DFT results

Formula, Space group, System, Functional, Mean distance to the nearest neighbour [Å], Mean distance from the Ge site to its 6 nearest neighbours [Å]
Ge2Sn3S2Se8, P3m1, in the unit cell of Zr2Sn3S2Se8, r2SCAN+D3(BJ), 2.645, 2.597